DFT results

reaction Si(SiH3)2(OH)-SiH3 + OH⁻ (Si-Si cleavage, aqueous, Si cluster model), 3 further explicit waters, etchant at 1 mol/L, associative path
functional: ωB97M-V/SMD//B3LYP-D4
remark: this method missed its lab check
gas-phase ΔE_el part of the activation Gibbs energy at 25 °C: 71.1 kJ/mol
ΔΔG‡_solv (continuum model, 25 °C): -20.8 kJ/mol
ZPE part of the Gibbs barrier (25 °C): -9.0 kJ/mol
thermal enthalpy term in the activation free energy at 25 °C: -4.6 kJ/mol
ΔG‡ − ΔH‡ at 25 °C (entropic term, −TΔS‡): 12.2 kJ/mol

Si2ON2 [Cmc2_1], interstitial tantalum atom
functional: DFT-r2SCAN
remark: this charge state isn't settled
Bader charge of the Ta atom in charge state +2: 1.48 e

neutral aqueous hydrolysis of the Si–N linkage in a Si(OSiH3)3-NHSiH3 cluster representing silicon oxynitride, 3 further explicit waters, in pure water, associative path
functional: ωB97M-V/SMD//B3LYP-D4
remark: this method missed its lab check; ωB97M-V's Si-N barriers are far below those from measured etch rates
gas-phase ΔE_el part of the activation Gibbs energy at 25 °C: 31.7 kJ/mol
ΔΔG‡_solv (continuum model, 25 °C): -11.5 kJ/mol
ZPE part of the Gibbs barrier (25 °C): 4.8 kJ/mol
thermal enthalpy term in the activation free energy at 25 °C: -6.5 kJ/mol
ΔG‡ − ΔH‡ at 25 °C (entropic term, −TΔS‡): 62.6 kJ/mol

surface reaction C2H4_ads → CH2CH_ads + H_ads on CoSi2(110), Co/Si termination
functional: rev-vdW-DF2
C-H bond length in the transition state (breaking bond): 1.46 Å
rigid-slab imaginary frequency at the first-order saddle point, given as a positive number: 794 cm⁻¹
Q_ads^TS (Bader, net): -1.08 e
ΔZPE‡ (forward): -0.14 eV

atomic Cl adsorbed on hydroxylated tetragonal SrTiO3(001), SrO-ended, with 3.3 OH that bridge two Sr and 3.3 lattice OH per nm², coverage 0.83 per nm²
functional: rev-vdW-DF2//r2SCAN+rVV10
remark: not checked against measurements; the real surface's reconstruction is left out; the surface is metastable, as it has a lower form; a bond of the surface opens
adsorption energy (negative if bound): -1.80 eV
E_ads (vs. ½ Cl2): -0.38 eV

a-InGaZnO (In:Ga:Zn = 1:4:1), Ga atom (neighbours O at 1.83, 1.83, 1.84 and 1.87 Å; nearest metal Ga at 3.00 Å; 4.42 Å from the defect) at an O vacancy (charge +1; the missing O was bonded to 1 In and 2 Ga; nearest metals In at 1.2 Å, Ga at 2.6 Å, Ga at 3.1 Å, Ga at 3.3 Å and Zn at 3.4 Å)
functional: DFT-r2SCAN
remark: a learned potential made the glass; this form is never the stable one in HSE06
site-projected s spin magnetisation (PAW sphere): 0.001 electrons
p contribution to the atom's net spin in its projector augmented-wave (PAW) sphere: 0.001 electrons
d spin density integrated over the atom's PAW sphere: 0.000 electrons

gas-phase reaction Zr(OMe)3(OtBu) → Zr(OMe)2(OtBu) + OMe
functional: a collision-limit estimate on r2SCAN-D4//PBE0-D3(BJ)
remark: not checked against measurements
log₁₀ of the upper-bound high-pressure-limit rate coefficient in s⁻¹ at 200 °C: -29.2
log₁₀ of the upper-bound high-pressure-limit rate coefficient in s⁻¹ at 300 °C: -20.6
log₁₀ of the upper-bound high-pressure-limit rate coefficient in s⁻¹ at 400 °C: -14.5

the gas-phase dissociative ionization e⁻ + TiCl3(NH3) → TiCl2(NH3) + Cl⁺ + 2 e⁻
functional: B2GP-PLYP-D3(BJ)//ωB97X-D3(BJ)
remark: not checked against measurements
thermochemical threshold E_th(0 K): 17.39 eV

a free-standing (001) film of 6 cation layers cut from polar orthorhombic (Pca21) Hf0.5Zr0.5O2, polar axis c, Hf and Zr in alternate planes, 1×2 cell, with 2 × (OH⁻ added on the positive face and H⁺ added on the negative face), doped with 2 N for O and 1 O vacancy per 53 Å² cell, dopants in the outermost cation layer at the polarization's positive face
functional: LDA on r2SCAN+rVV10 geometries
remark: not checked against measurements; includes a lasting rearrangement of the host; sensitive to the arrangement of H
doping-induced shift of the vacuum level at the positive polar face relative to that at the negative polar face: 0.30 eV

one Ca atom on free-standing pristine monolayer InSe
functional: HSE06+rVV10 on r2SCAN+rVV10 geometries
remark: not checked against measurements; may not be converged
through-sheet diffusion barrier from the deepest site: 2.16 eV

T-phase (P4mm) KNbO3 (001) layer between two grounded Al (001) contacts, 16 cation planes thick, ending in NbO2 below and KO above, fcc Al strained to fit the film, abrupt single-domain model, polarized away from the top interface
functional: r2SCAN+rVV10
remark: not checked against measurements; an electrode reconstructed; carriers spilled into the film in r2SCAN+rVV10, so barriers and fields reflect a pinned band edge, not the interface
out-of-plane polarization of the mid-film structure, evaluated at zero field: 28.3 μC/cm²

TiCp2 adsorbed on N/Ti-terminated TiN(100)
functional: rev-vdW-DF2
shortest Ti-N distance (adsorbate Ti, surface N): 2.10 Å
d_min(Ti_ads-Ti_surf): 3.19 Å
shortest C-Ti distance (adsorbate C, surface Ti): 2.42 Å
shortest H-Ti distance (adsorbate H, surface Ti): 2.05 Å
r_max(Ti–C), adsorbate-internal bonds: 2.58 Å
d_max(C-C) within the adsorbate: 1.44 Å

process CH3C(O)OOH + SiH(OH)2(SiH3) → CH3COOH + Si(OH)3(SiH3) in the aqueous phase, undissociated molecules at 1 mol/L in pure water, no explicit solvent
functional: LC-ωPBE-D3(BJ)/SMD//B3LYP-D4
remark: checked against only a few measurements
reaction Gibbs energy Δ_rG at 25 °C: -453.2 kJ/mol

V_O defect in amorphous In-Ga-Zn oxide, In/Ga/Zn = 2/1/2, 161-atom sample no. 5, Fermi level at the conduction band minimum, against ½O2
functional: DFT-HSE06
remark: a learned potential made the glass; not checked against measurements
minimum formation energy among the sites for charge 0: 2.37 eV

SiO2(101) surface (α-cristobalite) bearing 4.9 OH/nm² as single silanols, reaction O-Zr(NMe2)3* + H2O + H2O → O-Zr(NMe2)2(OH)* + HNMe2 + H2O (co-reactant's ligand exchange; following O-H* + Zr(NMe2)4 → O-Zr(NMe2)3* + HNMe2; the grafted Zr is bonded to one O and one OH of the surface), 1.63 nm² cell
functional: RPBE//r2SCAN+rVV10
remark: not checked against measurements
energy of co-adsorbing both molecules ahead of reaction (negative when bound): -0.13 eV
reaction energy after desorption of the gaseous product, relative to the separated reactants: -0.90 eV
E_rxn with the gaseous product still adsorbed, relative to the separated reactants: -0.48 eV
desorption energy E_des of both volatile products: -0.42 eV

SrHg [Pm-3m], r2SCAN structure
functional: r2SCAN+SOC
ρ₀λ product (constant mean free path approximation): 16.6 ×10⁻¹⁶ Ω m²